First-principles data

Calculations on BiSb3Se5S in Pm, monoclinic with rev-vdW-DF2 yield a heat of formation of -0.31 eV atom⁻¹.
Calculations on a 2D sheet of MoSTe with DFT (PBEsol) (remark: doubtful) yield a conduction band minimum below the vacuum level of 3.35 eV.
Calculations on the point defect Sn_Ti in rock-salt titanium(III) nitride (1 out of 16) with DFT (PBE) yield a lattice parameter a of 4.283 Å, an average bond length at the dopant site (6 nearest neighbors) of 2.166 Å and a relative change in volume per atom of 2.415 %.
Calculations on the CaGaGeH(11-20) surface in P3m1, trigonal (slab thickness = 10.4 Å) with SevenNet-l3i5 (machine-learned potential) yield a surface energy σ of 0.66 J m⁻².
Calculations on CoNiGeSi in Pmc21, orthorhombic with DFT (PBEsol) yield a lowest zone-center optical phonon frequency (negative if imaginary) of 125.6 cm^-1.
With DFT (r2SCAN), we obtain for the point defect Vac_Ni× in NiCu2Al3 in P2/m, monoclinic (relative to the pure elements, supercell of 24 atoms) (remark: doubtful: it includes the strain energy of another functional's geometry) an energy of formation of 1.38 eV.
Calculations on BiCu in P63/mmc, hexagonal with r2SCAN+rVV10 (remark: doubtful) yield a density of electronic states g(E) within roughly 0.4 eV on either side of the Fermi level of 0.396 states/eV per atom.
Calculations on a sheet of TaAsBr in R3m (4 layers) with PBE+D3(BJ) yield a cleavage energy E_cl of 0.66 J m⁻².